- reaction Hf(CH3)2Cp2* → Hf(CH3)Cp2* + CH3* on Si-terminated HfSi(210) (axes b < c < a): rev-vdW-DF2 (remark: the barrier may be too low, as DFT didn't follow the whole path) TS Hf···C distance (bond cleavage) 3.19 Å, imaginary frequency of the transition state (magnitude, rigid slab) 104 cm^-1, total net Bader charge of the adsorbed species in the TS geometry -0.25 e, ΔZPE‡ (forward) -0.01 eV